Calculated properties

According to DFT-HSE06, SrSnAs₂ (C2/c, no. 15) has a calculated direct gap E_g^dir of 1.21 eV.
According to DFT-r2SCAN, MgHf₄MoN₆ (C2/m, no. 12) has a volume per atom of 11.1 Å³/atom.
According to DFT-r2SCAN, LaOsIrB₂ (Fdd2, no. 43) has a shear elastic modulus of 67 GPa and a Young's modulus of 181 GPa.
At the PBE0 level, CsTlSrPbF₆ (Cmcm, no. 63) shows a ΔE_f of -2.79 eV atom⁻¹.
According to DFT-r2SCAN, Na₃CaTi₄Si₈O₂₄ (P2, no. 3) has a shear elastic modulus of 61 GPa and a Young's modulus of 155 GPa.
At the DFT-r2SCAN level, the (011̄3) facet of KSc₃Zr₂S₆ (P3̄m1, no. 164) shows a surface energy σ of 0.59 J m⁻².
According to DFT-r2SCAN, the (40-41) surface of TlLa15O24 (R-3) has an ionization potential (IP) of 4.99 eV.
At the G0W0 from r2SCAN, before the exciton level, Al₅Si₄C₄N₅ (P3m1, no. 156) shows a calculated QP gap E_g (G₀W₀, no e–h interaction) of 1.54 eV.
According to DFT-r2SCAN, the (150) facet of ScZr₂C₂N (Immm, no. 71) has a surface energy σ of 1.88 J m⁻².
According to DFT-r2SCAN, CePt₄Ga (Cmmm, no. 65) (remark: the magnetic order is undecided) has a magnetic moment per atom of 0.15 μ_B/atom.
According to DD-RSH-CAM, Ca₂NF (I4₁/amd, no. 141) has a calculated fundamental gap at the DD-RSH-CAM level of 3.59 eV.
According to DFT-r2SCAN, the (210) surface of AgGaO2 (Pna21) has a surface energy σ of 1.02 J m⁻².
At the r2SCAN+U+rVV10 level, Cu₃O₂(O₂) (P1̄, no. 2) shows a volume per atom of 9.7 Å³/atom.
At the r2SCAN+rVV10 level, Ca₃MgTe₄ (R3̄m, no. 166) shows a ΔE_f of -1.68 eV atom⁻¹.
At the DFT-r2SCAN level, CsAg₂PSe₃S (Ama2, no. 40) shows a magnetic moment per atom of 0.00 μ_B/atom.
According to DFT-HSE06, LaV3O9 (P21/m) has a magnetic moment per atom of 0.00 μ_B/atom.